Calculated properties

compound  case  method  remark  result
amorphous Si3N4 film surface with NH2 and NH site densities of 4.3 and 4.3 nm⁻², respectively  MoCl5 adsorbed on a full inhibitor layer of pinacolborane (bound by HBpin + H* → BC6H12O2* + H2; 1.7 per nm²), 1.16 nm² cell  transition-state theory on rev-vdW-DF2//r²SCAN+rVV10  not checked against measurements; one patch of a glass that a learned potential made; the slab has a lower form; with estimated vibrations  Arrhenius activation energy of molecular desorption (400 °C) 0.63 eV; log10 of the rate constant of molecular desorption in s⁻¹ (250 °C) 10.5; log10 of the rate constant of molecular desorption in s⁻¹ (400 °C) 11.9; log10 of the rate constant of molecular desorption in s⁻¹ (550 °C) 12.7
RuCl3 adsorbed on Ru(0001)  -  r²SCAN+rVV10//rev-vdW-DF2  the same calculation in rev-vdW-DF2 missed its lab check; some starts fell apart, so it may be short-lived  adsorption energy (negative if bound) -5.27 eV; formation energy (against Ru(s), HCl(g) and H2(g)) -2.92 eV